Computed values

| Compound | Symmetry | Functional | Theoretical bandgap [eV] |
|---|---|---|---|
| AlCr4GeC2 | P-6m2, No. 187 | DFT (r2SCAN) | 0.0 |
| lanthanum tin telluride (La2SnTe) | C2/c, No. 15 | hybrid DFT (HSE06) | 0.0 |
| strontium tin sulfide (Sr2SnS4) | Ama2, No. 40 | r2SCAN+rVV10 | 3.0 |
| barium copper oxide (BaCu4O4) | P4/nbm, No. 125 | DFT (r2SCAN) | 0.0 |
| scandium molybdenum oxide (ScMo2O6) | P42/mnm, No. 136 | hybrid DFT (HSE06) | 0.0 |
| Cs2Sr3Br8 | C2/m | GW (G₀W₀@r2SCAN) | 7.5 |
| scandium hafnium nitride (ScHf3N4) | R-3m, No. 166 | DFT (r2SCAN) | 0.0 |
| NaTl2InF6 | Fm-3m | hybrid DFT (HSE06) | 5.5 |
| tetracyanoethylene | P21/c, No. 14 | GW (G₀W₀@r2SCAN) | 4.8 |
| SbAsSe3 | Pnma, No. 62 | hybrid DFT (HSE06) | 0.9 |
| Ce-Cu-In compound CeCuIn | P-62m, No. 189 | DFT (r2SCAN) | 0.0 |
| magnesium mercury telluride (MgHgTe2) | P-4m2, No. 115 | hybrid DFT (HSE06) | 1.4 |